At the MACE-MPA-0 (machine-learned potential) level, tantalum niobium telluride (TaNbTe) in P4mm, #99 (remark: doubtful: it includes the strain energy of another functional's geometry) shows an E_form of -0.26 eV atom⁻¹. At the DFT-PBEsol level, MgCu3S3Te in P3m1, #156 shows an E_form of -0.40 eV atom⁻¹. At the DFT-r2SCAN level, Y3PtLi2 intermetallic in P-3m1, #164 shows an E_form of -0.45 eV atom⁻¹. At the PBEsol+D3 level, BiPOS2 in P4/nmm (remark: doubtful: it includes the strain energy of another functional's geometry) shows an E_form of -0.57 eV atom⁻¹.